| Crystal | Space group | Method | Result |
|---|---|---|---|
| TmCuAl | P-62m | DFT-r2SCAN | Drude plasma energy ħΩ_p 4.16 eV; r.m.s. Fermi speed 4.60 ×10⁵ m/s; ρλ 13.8 ×10⁻¹⁶ Ω m²; smallest principal plasma frequency 3.83 eV; highest plasma frequency ωp in any direction 4.77 eV; figure of merit ρλ along the optimal transport axis 10.8 ×10⁻¹⁶ Ω m² |
| Ti3NbS8 | R-3m | r²SCAN+rVV10 | Drude plasma energy ħΩ_p 2.62 eV; r.m.s. Fermi speed 3.65 ×10⁵ m/s; ρλ 27.7 ×10⁻¹⁶ Ω m²; smallest principal plasma frequency 1.33 eV; highest plasma frequency ωp in any direction 3.07 eV; figure of merit ρλ along the optimal transport axis 20.7 ×10⁻¹⁶ Ω m² |
| Er6Co2Ga | Immm | DFT-r2SCAN | Drude plasma energy ħΩ_p 1.85 eV; r.m.s. Fermi speed 2.08 ×10⁵ m/s; ρλ 32.3 ×10⁻¹⁶ Ω m²; smallest principal plasma frequency 1.54 eV; highest plasma frequency ωp in any direction 2.02 eV; figure of merit ρλ along the optimal transport axis 28.1 ×10⁻¹⁶ Ω m² |
| LaHfZn17 | R3m | DFT-r2SCAN | Drude plasma energy ħΩ_p 3.89 eV; r.m.s. Fermi speed 7.03 ×10⁵ m/s; ρλ 23.8 ×10⁻¹⁶ Ω m²; smallest principal plasma frequency 3.80 eV; highest plasma frequency ωp in any direction 4.05 eV; figure of merit ρλ along the optimal transport axis 23.1 ×10⁻¹⁶ Ω m² |
| Cr2GeC | R-3m | DFT-r2SCAN | Drude plasma energy ħΩ_p 3.23 eV; r.m.s. Fermi speed 3.00 ×10⁵ m/s; ρλ 15.9 ×10⁻¹⁶ Ω m²; smallest principal plasma frequency 1.10 eV; highest plasma frequency ωp in any direction 3.88 eV; figure of merit ρλ along the optimal transport axis 11.1 ×10⁻¹⁶ Ω m² |
| SrNiRhAs2 | P4/nmm | DFT-r2SCAN | Drude plasma energy ħΩ_p 3.61 eV; r.m.s. Fermi speed 3.58 ×10⁵ m/s; ρλ 15.5 ×10⁻¹⁶ Ω m²; smallest principal plasma frequency 2.54 eV; highest plasma frequency ωp in any direction 4.04 eV; figure of merit ρλ along the optimal transport axis 12.1 ×10⁻¹⁶ Ω m² |
| Ti4GeN2 | Cmcm | DFT-r2SCAN | Drude plasma energy ħΩ_p 2.93 eV; r.m.s. Fermi speed 3.01 ×10⁵ m/s; ρλ 18.3 ×10⁻¹⁶ Ω m²; smallest principal plasma frequency 2.07 eV; highest plasma frequency ωp in any direction 3.70 eV; figure of merit ρλ along the optimal transport axis 11.5 ×10⁻¹⁶ Ω m² |
| V2RhPd | P4/mmm | DFT-r2SCAN | Drude plasma energy ħΩ_p 4.62 eV; r.m.s. Fermi speed 4.25 ×10⁵ m/s; ρλ 10.9 ×10⁻¹⁶ Ω m²; smallest principal plasma frequency 4.49 eV; highest plasma frequency ωp in any direction 4.68 eV; figure of merit ρλ along the optimal transport axis 10.5 ×10⁻¹⁶ Ω m² |
| Mg3Pt12Sn | P4/mmm | DFT-r2SCAN | Drude plasma energy ħΩ_p 4.35 eV; r.m.s. Fermi speed 3.78 ×10⁵ m/s; ρλ 10.8 ×10⁻¹⁶ Ω m²; smallest principal plasma frequency 3.37 eV; highest plasma frequency ωp in any direction 4.77 eV; figure of merit ρλ along the optimal transport axis 9.12 ×10⁻¹⁶ Ω m² |
| Cu2Au6Zn | C2/m | DFT-r2SCAN | Drude plasma energy ħΩ_p 7.39 eV; r.m.s. Fermi speed 11.5 ×10⁵ m/s; ρλ 10.7 ×10⁻¹⁶ Ω m²; smallest principal plasma frequency 6.32 eV; highest plasma frequency ωp in any direction 7.91 eV; figure of merit ρλ along the optimal transport axis 9.59 ×10⁻¹⁶ Ω m² |
| CePd2Ga3 | P6/mmm | DFT-r2SCAN | Drude plasma energy ħΩ_p 4.29 eV; r.m.s. Fermi speed 4.79 ×10⁵ m/s; ρλ 14.8 ×10⁻¹⁶ Ω m²; smallest principal plasma frequency 4.20 eV; highest plasma frequency ωp in any direction 4.47 eV; figure of merit ρλ along the optimal transport axis 14.0 ×10⁻¹⁶ Ω m² |
| WMnP | Pnma | DFT-r2SCAN | Drude plasma energy ħΩ_p 2.70 eV; r.m.s. Fermi speed 2.95 ×10⁵ m/s; ρλ 21.3 ×10⁻¹⁶ Ω m²; smallest principal plasma frequency 2.14 eV; highest plasma frequency ωp in any direction 2.95 eV; figure of merit ρλ along the optimal transport axis 18.1 ×10⁻¹⁶ Ω m² |
| SrPtSn2 | Cmcm | DFT-r2SCAN | Drude plasma energy ħΩ_p 4.36 eV; r.m.s. Fermi speed 6.96 ×10⁵ m/s; ρλ 18.9 ×10⁻¹⁶ Ω m²; smallest principal plasma frequency 3.35 eV; highest plasma frequency ωp in any direction 5.03 eV; figure of merit ρλ along the optimal transport axis 14.2 ×10⁻¹⁶ Ω m² |
| LaYMg2 | P4/mmm | DFT-r2SCAN | Drude plasma energy ħΩ_p 2.84 eV; r.m.s. Fermi speed 2.86 ×10⁵ m/s; ρλ 19.2 ×10⁻¹⁶ Ω m²; smallest principal plasma frequency 2.83 eV; highest plasma frequency ωp in any direction 2.85 eV; figure of merit ρλ along the optimal transport axis 18.1 ×10⁻¹⁶ Ω m² |
| Y3TeO7 | Cmcm | DFT-r2SCAN | Drude plasma energy ħΩ_p 1.39 eV; r.m.s. Fermi speed 2.68 ×10⁵ m/s; ρλ 70.2 ×10⁻¹⁶ Ω m²; smallest principal plasma frequency 0.55 eV; highest plasma frequency ωp in any direction 2.23 eV; figure of merit ρλ along the optimal transport axis 27.7 ×10⁻¹⁶ Ω m² |
| LaMg2Sn2 | P4/mmm | DFT-r2SCAN | Drude plasma energy ħΩ_p 4.01 eV; r.m.s. Fermi speed 6.48 ×10⁵ m/s; ρλ 21.2 ×10⁻¹⁶ Ω m²; smallest principal plasma frequency 3.59 eV; highest plasma frequency ωp in any direction 4.75 eV; figure of merit ρλ along the optimal transport axis 16.0 ×10⁻¹⁶ Ω m² |
| Hf2Zr3NbN6 | C2/m | DFT-r2SCAN | Drude plasma energy ħΩ_p 5.86 eV; r.m.s. Fermi speed 7.14 ×10⁵ m/s; ρλ 11.1 ×10⁻¹⁶ Ω m²; smallest principal plasma frequency 5.27 eV; highest plasma frequency ωp in any direction 6.49 eV; figure of merit ρλ along the optimal transport axis 9.54 ×10⁻¹⁶ Ω m² |
| NiRu2PtAl4 | R-3m | DFT-r2SCAN | Drude plasma energy ħΩ_p 4.40 eV; r.m.s. Fermi speed 4.94 ×10⁵ m/s; ρλ 16.3 ×10⁻¹⁶ Ω m²; smallest principal plasma frequency 4.03 eV; highest plasma frequency ωp in any direction 4.58 eV; figure of merit ρλ along the optimal transport axis 15.5 ×10⁻¹⁶ Ω m² |
| Ba2Sr3Al5Sn | P-6m2 | DFT-r2SCAN | Drude plasma energy ħΩ_p 2.38 eV; r.m.s. Fermi speed 4.13 ×10⁵ m/s; ρλ 39.9 ×10⁻¹⁶ Ω m²; smallest principal plasma frequency 2.33 eV; highest plasma frequency ωp in any direction 2.49 eV; figure of merit ρλ along the optimal transport axis 35.7 ×10⁻¹⁶ Ω m² |
| Fe2Se | Cmcm | r²SCAN+rVV10 | Drude plasma energy ħΩ_p 3.18 eV; r.m.s. Fermi speed 3.72 ×10⁵ m/s; ρλ 19.8 ×10⁻¹⁶ Ω m²; smallest principal plasma frequency 0.43 eV; highest plasma frequency ωp in any direction 3.94 eV; figure of merit ρλ along the optimal transport axis 12.4 ×10⁻¹⁶ Ω m² |
| Zr6Bi2Sb | P-62m | DFT-r2SCAN | Drude plasma energy ħΩ_p 2.08 eV; r.m.s. Fermi speed 2.17 ×10⁵ m/s; ρλ 27.7 ×10⁻¹⁶ Ω m²; smallest principal plasma frequency 1.95 eV; highest plasma frequency ωp in any direction 2.32 eV; figure of merit ρλ along the optimal transport axis 19.8 ×10⁻¹⁶ Ω m² |
| Lu3SnC | Pm-3m | DFT-r2SCAN | Drude plasma energy ħΩ_p 3.47 eV; r.m.s. Fermi speed 4.86 ×10⁵ m/s; ρλ 20.6 ×10⁻¹⁶ Ω m² |
| Y3ScIr4 | P4/mmm | DFT-r2SCAN | Drude plasma energy ħΩ_p 5.34 eV; r.m.s. Fermi speed 8.88 ×10⁵ m/s; ρλ 15.9 ×10⁻¹⁶ Ω m²; smallest principal plasma frequency 4.79 eV; highest plasma frequency ωp in any direction 6.30 eV; figure of merit ρλ along the optimal transport axis 10.7 ×10⁻¹⁶ Ω m² |
| Ti5TaAl4 | P4/mmm | DFT-r2SCAN | Drude plasma energy ħΩ_p 2.84 eV; r.m.s. Fermi speed 2.94 ×10⁵ m/s; ρλ 20.1 ×10⁻¹⁶ Ω m²; smallest principal plasma frequency 0.86 eV; highest plasma frequency ωp in any direction 3.42 eV; figure of merit ρλ along the optimal transport axis 14.1 ×10⁻¹⁶ Ω m² |
| CaLaGa3 | Cmcm | DFT-r2SCAN | Drude plasma energy ħΩ_p 2.92 eV; r.m.s. Fermi speed 3.88 ×10⁵ m/s; ρλ 24.5 ×10⁻¹⁶ Ω m²; smallest principal plasma frequency 1.44 eV; highest plasma frequency ωp in any direction 3.50 eV; figure of merit ρλ along the optimal transport axis 17.6 ×10⁻¹⁶ Ω m² |
| PdIrO4 | I41md | DFT-r2SCAN | Drude plasma energy ħΩ_p 2.33 eV; r.m.s. Fermi speed 2.12 ×10⁵ m/s; ρλ 21.2 ×10⁻¹⁶ Ω m²; smallest principal plasma frequency 2.09 eV; highest plasma frequency ωp in any direction 2.44 eV; figure of merit ρλ along the optimal transport axis 19.6 ×10⁻¹⁶ Ω m² |
| CuS2 | Pa-3 | r²SCAN+rVV10 | Drude plasma energy ħΩ_p 4.34 eV; r.m.s. Fermi speed 4.83 ×10⁵ m/s; ρλ 12.9 ×10⁻¹⁶ Ω m² |
| Ba2Pt4Bi3Sb | P-4m2 | r²SCAN+rVV10 | Drude plasma energy ħΩ_p 3.65 eV; r.m.s. Fermi speed 4.91 ×10⁵ m/s; ρλ 21.0 ×10⁻¹⁶ Ω m²; smallest principal plasma frequency 1.88 eV; highest plasma frequency ωp in any direction 4.27 eV; figure of merit ρλ along the optimal transport axis 15.5 ×10⁻¹⁶ Ω m² |
| MgPd6Ga5 | Cmmm | DFT-r2SCAN | Drude plasma energy ħΩ_p 6.77 eV; r.m.s. Fermi speed 8.93 ×10⁵ m/s; ρλ 9.84 ×10⁻¹⁶ Ω m²; smallest principal plasma frequency 6.59 eV; highest plasma frequency ωp in any direction 7.10 eV; figure of merit ρλ along the optimal transport axis 9.03 ×10⁻¹⁶ Ω m² |
| Ba5YSe6 | C2/m | r²SCAN+rVV10 | Drude plasma energy ħΩ_p 2.27 eV; r.m.s. Fermi speed 5.32 ×10⁵ m/s; ρλ 52.2 ×10⁻¹⁶ Ω m²; smallest principal plasma frequency 2.07 eV; highest plasma frequency ωp in any direction 2.61 eV; figure of merit ρλ along the optimal transport axis 40.9 ×10⁻¹⁶ Ω m² |
| Mg2IrBi | P4/mmm | DFT-r2SCAN | Drude plasma energy ħΩ_p 7.23 eV; r.m.s. Fermi speed 11.2 ×10⁵ m/s; ρλ 11.6 ×10⁻¹⁶ Ω m²; smallest principal plasma frequency 5.30 eV; highest plasma frequency ωp in any direction 8.03 eV; figure of merit ρλ along the optimal transport axis 10.2 ×10⁻¹⁶ Ω m² |
| Sr2AgGa3Al4 | P-4m2 | DFT-r2SCAN | Drude plasma energy ħΩ_p 4.01 eV; r.m.s. Fermi speed 7.09 ×10⁵ m/s; ρλ 23.3 ×10⁻¹⁶ Ω m²; smallest principal plasma frequency 1.89 eV; highest plasma frequency ωp in any direction 4.73 eV; figure of merit ρλ along the optimal transport axis 17.4 ×10⁻¹⁶ Ω m² |